## CrSnAsO6 in P312
r2SCAN+U results
theoretical Eg: 1.19 eV

## Cu2NiSnO4 in P2/m
r²SCAN results
theoretical Eg (direct): 0.99 eV

## Ti2Si3 in Pmmn
r²SCAN results
magnetic moment per atom: 0.00 μ_B/atom

## 10H-carborundum in P3m1, B_Si defect
the study of a defect (r2SCAN, against HSE06's band edges) results
dopant defect formation energy with EF at the centre of the gap: 1.51 eV

## Cu2CdTiSeS3 in Cm
r²SCAN results
modulus of rigidity (G): 20 GPa
Young's modulus of elasticity: 54 GPa

## YHfN2 in R-3m, (10-17) surface plane
PBEsol results
surface energy per unit area: 1.92 J/m²

## zincite (zinc monoxide), N_O defect
r2SCAN, against HSE06's band edges results
EC − ED: 1.71 eV
acceptor energy level EA measured from the top of the valence band: 1.57 eV
deepest defect level measured from the nearest band edge: 0.96 eV

## Ti3GeO8 in Cmmm
HSEsol results
E_form: -2.89 eV/atom

## caesium hexafluorohafnate in P-3m1
r²SCAN results
E_form: -3.74 eV/atom

## Ca4Al6O13 in I-43m
TASK results
theoretical direct–fundamental bandgap difference (TASK): 0.02 eV

## Nb5Ru in Cmmm, (101) surface plane
r²SCAN results
work function φ: 3.78 eV

## TiGeSi in Cmcm, (041) surface plane
r²SCAN results
work function φ: 4.73 eV

## Sb2S in P-3m1
r2SCAN+D4 results
ρ_calc: 5.52 g/cm^3
energy above the lowest-energy combination of other phases: 69 meV atom⁻¹
D(EF): 0.04 per eV per atom

## La4Bi2O9 in P1, carriers: electrons
HSE06 with spin-orbit coupling where it matters, at 300 K results
n-type DOS effective mass md* at the HSE06 level: 1.49 m_0

## kesterite-type CZGeSe, (101) surface plane
r2SCAN+rVV10 results
surface energy per unit area: 0.58 J/m²

## Pb7Zr8GeO24 in P1
PBEsol results
volume: 14.2 Å³/atom

## Nb4GaB in Cmcm, (101) surface plane
learned potential, on a structure that it relaxed and DFT didn't results
O adsorption energy from a machine-learned potential (geometry optimized with that potential, not DFT): -2.468 eV

## Ti3NbTl2C2 in P3m1
r2SCAN+rVV10 results
magnetic moment per atom: 0.00 μ_B/atom

## Ti2CN in R-3m, (10-14) surface plane
r2SCAN+rVV10 results
surface energy per unit area: 1.87 J/m²

## lanthanum polyphosphate in C222_1
DD-r2SCANH with spin-orbit coupling results
theoretical Eg: 9.79 eV

## YSc2Mg2 in Cmcm, (021) surface plane
PBEsol results
surface energy per unit area: 1.14 J/m²

## Mg8Al15RuO32 in R-3m
r²SCAN results
modulus of rigidity (G): 103 GPa
Young's modulus of elasticity: 264 GPa

## PbMg7Sc16O32 in P-43m, (110) surface plane
r²SCAN results
surface energy per unit area: 1.65 J/m²

## Li8AgTa7O24 in P1
r²SCAN results
E_form: -2.51 eV/atom